Computed values

Ni8Rh2Ge (space group C2/m) by DFT-r2SCAN -> cell volume per atom 11 A^3/atom
Ag6Cu3F14 (space group P1) by r²SCAN+U -> cell volume per atom 14 A^3/atom
cubic CrIrAl2 (space group Fm-3m) by DFT-r2SCAN -> cell volume per atom 14 A^3/atom
triclinic C14H26CuO20S2 (space group P-1) by r²SCAN+rVV10 -> cell volume per atom 9 A^3/atom